Calculated properties

With DFT-PBEsol, we obtain for diffusion of the interstitial Cu along the Σ5 (310)[001] symmetric tilt grain boundary in rock-salt TiN (remark: not checked against measurements) a segregation energy referenced to the identical defect in bulk TiN (negative values favor segregation) of -5.97 eV.